| formula | symmetry | functional | remark | electronic thermal conductivity by Wiedemann Franz at 300 K [W/(m K)] | bulk over shear modulus | longitudinal sound speed [km/s] | transverse sound speed [km/s] | mean sound speed [km/s] | Debye temperature [K] | minimum lattice thermal conductivity [W/(m K)] |
|---|---|---|---|---|---|---|---|---|---|---|
| orthorhombic Li2In | Cmcm | r²SCAN | metallic, and in good metals electrons carry most of the heat | 48 | 1.33 | 4.00 | 2.45 | 2.70 | 304 | 0.71 |
| PdAu7 | Fm-3m | r²SCAN | metallic, and in good metals electrons carry most of the heat | 210 | 6.26 | 3.27 | 1.19 | 1.35 | 155 | 0.47 |